Computed values

- Y₂AsO (Pmmn): r2SCAN quadrupole coupling size (O) 0.560 MHz, highest NQR line (O) 0.168 MHz
- Ag2MnS3 (Cc): HSE06 theoretical band gap 0.00 eV
- Sc₂Cu₂In (P4₂/mnm): r2SCAN volume 17.8 Å³/atom
- Tl3La2DyTe6 (C2/m): HSE06 (remark: 4f levels left out) theoretical band gap 1.20 eV
- RbAgHgSe₂ (C2/m): r2SCAN+rVV10 formation energy -0.59 eV/atom
- WFe₂Ir (P4/mmm): r2SCAN + SOC orbital moments (spins along c, Fe) 0.079 μB, orbital moments (spins along a, Fe) 0.107 μB
- BaSr₂Mn₂Si₄O₁₄ (C2): r2SCAN+U electrons per atom (filled shells, O 2p) 5.2, band centre from the valence band top (filled shells, O 2p) -3.52 eV
- Ti3RhC (Cmcm): r2SCAN shear modulus 61.8 GPa, Young's modulus 167 GPa, Poisson ratio 0.35, density 6.23 g/cm³, hydrostatic bulk modulus 185 GPa, universal anisotropy index 1.0
- BaMgS₂ (P2₁/c): r2SCAN+rVV10 shifted to the HSE06 gap onset of direct absorption at 1 per μm 3.71 eV, theoretical onset above band gap 0.48 eV, onset of direct absorption at 10 per μm 4.55 eV, direct absorption at 589 nm 0.00 per μm, efficiency of an ideal solar cell 0.5 μm thick by direct absorption 0.8 %
- PbEuZr₂O₆ (Imm2): HSE06 theoretical band gap 1.91 eV
- C₁₃H₁₃NO₃S (P1̄): HSE06 theoretical least direct gap 4.79 eV, theoretical band gap with spin-orbit coupling 4.77 eV
- V₂RhC (R3̄m): r2SCAN nearest neighbours (V–C) 2.00 Å, nearest neighbours (V–Rh) 2.68 Å